Calculated properties

cubic Cs2VCl6 (Fm-3m), (111)-oriented surface by r²SCAN => surface energy 0.09 J/m2